First-principles data

SiO2 (I41/amd)
functional: BKS (force field)
energy per atom referenced to the C2221 structure: -158.2 meV/atom